First-principles data

| compound | space group | case | method | remark | surface energy γ [J m-2] |
|---|---|---|---|---|---|
| BrClHNa(010) surface | No. 8 | 4.4 Å film | PBEsol+D3(BJ) | doubtful: it includes the strain energy of another functional's geometry | 0.25 |
| MgAg8Sn2 | C2/m | (110) surface, 7.9 Å film | SevenNet-l3i5 (machine-learned potential) | - | 0.76 |
| AuTiZn2(110) surface | No. 216 | 11.0 Å film | PBEsol | - | 1.42 |
| HfNTi(001) surface | No. 12 | 9.7 Å film | PBEsol | - | 2.12 |
| Ir2LaSbSn(100) surface | No. 129 | 6.6 Å film | PBEsol | doubtful: the cell's symmetry or starting geometry may have kept it from a lower structure | 1.27 |
| AgCu8Pt3(001) surface | No. 12 | 6.4 Å film | EAM (force field) | doubtful: the cells may differ in a second way, such as a distortion that only some of them made, so their differences needn't come from the stated change | 2.03 |
| Ta4NiP | P4/mcc | (101) surface, 3.8 Å film | HSEsol | doubtful: it includes the strain energy of another functional's geometry | 2.71 |
| ZnTiO3 | Cmc21 | (010) surface, 6.8 Å film | PBEsol | - | 0.49 |